Br3Mo (R-3c) | r2SCAN (remark: not the ground state; doubtful: two programs disagree under PBEsol) | highest spin moment of any atom 2.443 Bohr magnetons
F6Li2MoNa (R-3), uniaxial strain ε = +3% along [0001] | TASK | highest spin moment of any atom 2.715 Bohr magnetons